Formula; System; Method; Remark; Result
gaseous La(SH)⁺; doublet, cation of: (sulfanyl)lanthanum; ωB97X-D3(BJ); -; "Hirshfeld charge on the La atom 1.15 e; Hirshfeld charge on the sulfanyl ligand -0.15 e; Hirshfeld spin population on the La atom 0.98; Hirshfeld spin population on the sulfanyl ligand 0.02"
gaseous LaCl3(PH3)⁺; doublet, cation of: trichloro(phosphine)lanthanum; ωB97X-D3(BJ); -; "Hirshfeld charge on the La atom 1.03 e; Hirshfeld charge on each Cl atom -0.18 e; Hirshfeld charge on the phosphine ligand 0.51 e; Hirshfeld spin population on the La atom 0.01; Hirshfeld spin population on each Cl atom 0.14; Hirshfeld spin population on the phosphine ligand 0.59"
gaseous LaCl3; name: lanthanum trichloride; ωB97X-D3(BJ); -; "Hirshfeld charge on the La atom 0.98 e; Hirshfeld charge on each Cl atom -0.33 e"
gaseous La(SH)3⁻; doublet, anion of: tris(sulfanyl)lanthanum; ωB97X-D3(BJ); -; "Hirshfeld charge on the La atom 0.23 e; least positive Hirshfeld charge on one sulfanyl ligand -0.41 e; most positive Hirshfeld charge on one sulfanyl ligand -0.40 e; Hirshfeld spin population on the La atom 0.89; lowest Hirshfeld spin population on one sulfanyl ligand 0.02; highest Hirshfeld spin population on one sulfanyl ligand 0.05"
gaseous LaCl3(NHMe2); name: trichloro(dimethylamine)lanthanum; ωB97X-D3(BJ); -; "Hirshfeld charge on the La atom 0.75 e; Hirshfeld charge on each Cl atom -0.35 e; Hirshfeld charge on the dimethylamine ligand 0.31 e"
gaseous LaO⁻; singlet, anion of: lanthanum monoxide; ωB97X-D3(BJ); the ion may have a lower form; "Hirshfeld charge on the La atom -0.34 e; Hirshfeld charge on the O atom -0.66 e"
gaseous La(vinyl)Cl2⁺; doublet, rearranged, cation of: dichloro(vinyl)lanthanum; ωB97X-D3(BJ); -; "Hirshfeld charge on the La atom 1.13 e; Hirshfeld charge on each Cl atom -0.23 e; Hirshfeld spin population on the La atom 0.08; Hirshfeld spin population on each Cl atom 0.01"